At the r²SCAN level, ordered Mo0.5W0.5Rh2Cu (Cmmm) shows a mass per unit volume of 12.48 g/cm³, a mean nearest-neighbour (NN) spacing of 2.654 angstrom, a lattice constant a of 5.479 angstrom, a cell length b of 7.259 angstrom, a cell parameter along the c axis of 5.479 angstrom and a W–neighbour distance averaged over the 12 closest atoms of 2.682 angstrom.

According to GGA-PBEsol, ordered LuTa0.5Nb0.5Se4 (C2) has a density of electronic states g(E) within roughly 0.4 eV on either side of the Fermi level of 0.151 states/eV per atom, a modulus of rigidity (Hill average) of 30.00 GPa, an aggregate Young's modulus Y (VRH) of 78.81 GPa, a highest Γ-point phonon frequency of the simulation cell of 274.7 cm-1, an energy of mixing ΔE_mix (reference states: LuNbSe4 and LuTaSe4, both in space group C2/c) of -0.203 meV/atom and a Poisson's ratio from the Hill-averaged bulk and shear moduli of 0.313.

At the GGA-PBEsol level, CaGeS2 (Pm) shows a ΔE_f of -1.26 eV atom⁻¹.

According to GGA-PBEsol, ordered Ga0.4Al0.6N (I4/mmm) has a lowest ω_opt(Γ) (< 0 if imaginary) of 144.6 cm-1, an orientation-averaged phonon thermal conductivity at room temperature of 23.58 W/m·K, a κ_lat ⊥ c at room temperature of 25.89 W/m·K and an orientation-averaged phonon thermal conductivity at room temperature for isotopically pure material of 23.71 W/m·K.

According to WC, Al2AgCuO4 (P-6m2) (periodic 1/1 multilayer) has an electron effective mass m* of 0.69 mₑ.

At the r²SCAN level, Pt3NbTa (Cmcm) shows a computed band gap E_g of 0.00 eV.

According to GGA-PBEsol, TiAl3-type Ga3Nb (+1.6% [001] uniaxial strain) has a density of electronic states g(E) within roughly 0.2 eV on either side of the Fermi level of 0.169 states/eV per atom, an average Fermi velocity of 3.511 10⁵ m/s, an unscreened plasma energy in the basal plane of 2.227 eV, a product of resistivity and electron mean free path, averaged over directions of 45.19 10⁻¹⁶ Ω m², a ρλ perpendicular to the c-axis of 51.34 10⁻¹⁶ Ω m² and a c-axis resistivity–mean free path product of 36.44 10⁻¹⁶ Ω m².

At the vdW-DF2 level, L10 FeNi (+1.5% isotropic strain within the (110) plane) (remark: without LO-TO splitting) shows a maximum zone-center phonon frequency (no LO-TO splitting) of 247 cm-1.

According to GGA-PBEsol, ThCs2Cl4I2 (C2/m) has a modulus of rigidity (Hill average) of 3.86 GPa, an aggregate Young's modulus Y (VRH) of 10.25 GPa, a highest Γ-point phonon frequency of the simulation cell of 283.3 cm-1, a Poisson's ratio from the Hill-averaged bulk and shear moduli of 0.329, an isotropic aggregate V_P of 1.870 km/s and a transverse sound velocity v_t of the polycrystalline aggregate of 0.945 km/s.

According to vdW-DF, CrIr3 (Pm-3m) (+3% uniaxial strain along [111]) (remark: without LO-TO splitting) has a maximum zone-center phonon frequency (no LO-TO splitting) of 179 cm-1.

According to r²SCAN, Sc2GeSe4 (C2/m) (remark: without LO-TO splitting) has a maximum zone-center phonon frequency (no LO-TO splitting) of 277 cm-1.

According to r²SCAN+rVV10, SnGeSi4 (P3m1) has a ΔE_f of 0.11 eV atom⁻¹.